First-principles data

IrCu3Al8 (C222, no. 21), +2% biaxial strain in the (001) plane by MACE-MPA-0 (machine-learned potential) → volume 16 Å³/atom
Ta2HfNbCo6Ga2 (P3m1, no. 156) by GGA-PBE → lattice constant a 4.939 Å, lattice constant c 7.708 Å, density 11.49 g/cm³, mean distance to the nearest neighbour 2.518 Å
Ta3TiSi8 (C222, no. 21), +2.4% uniaxial strain along [010] by WC → density of states within about 0.4 eV of the Fermi level 0.315 states/eV per atom, energy relative to the unstrained cell 7.729 meV/atom, uniaxial stress, positive in tension 7.198 GPa
Au2Ni3In2 (Cm, no. 8) by DFT-LDA → formation energy 0.0 eV/atom
tetragonal barium titanate, at 4 GPa by PET-OMAD-S (machine-learned potential) → lowest optical phonon at the zone centre (negative if imaginary) -92.19 cm⁻¹
ordered Cr2Ga0.5Al0.5C (P-6m2, no. 187), +1% biaxial strain in the (0001) plane, other dimensions held by GGA-PBE → density of states within about 0.2 eV of the Fermi level 0.888 states/eV per atom, energy relative to the unstrained cell 2.941 meV/atom, mean in-plane stress, positive in tension 4.086 GPa
Sb2S3, sheet, on the lattice of Sb2Se3 by r2SCAN meta-GGA → electron effective mass 0.17 m_e
Rh5Ga2As (Pbam, no. 55), +1% biaxial strain in the (100) plane by MACE-MPA-0 (machine-learned potential) → volume 14 Å³/atom
B2 RhAl (Pm-3m) by GGA-PBE → bulk modulus 194 GPa
cubic SrVO3 (Pm-3m) by BLYP (remark: doubtful) → largest spin moment on one atom 0.247 μB
B2 IrAl (Pm-3m) by GGA-PBE → mean Fermi velocity 4.363 10⁵ m/s, Drude plasma energy (mean over directions) 4.380 eV, resistivity times mean free path, ρλ (mean over directions) 22.86 10⁻¹⁶ Ω m²
KScSn2O6 (P4/mmm, no. 123) by DFT-LDA (remark: doubtful: it includes the strain energy of another functional's geometry) → formation energy -2.1 eV/atom
TiTaC2 (R-3m, no. 166) by GGA-PBE → density of states within about 0.2 eV of the Fermi level 0.301 states/eV per atom, mean Fermi velocity 6.644 10⁵ m/s
Ti6PtNi6Ga16 (Fm-3m, no. 225) by GGA-PBE → lattice constant a 11.95 Å
HfNiSi4 (Amm2, no. 38), at 4 GPa by PW91 → density of states within about 0.2 eV of the Fermi level 0.526 states/eV per atom
WVS4 (P-6m2, no. 187), -1.5% biaxial strain in the (10-10) plane by PBE+D3(BJ) → volume 17 Å³/atom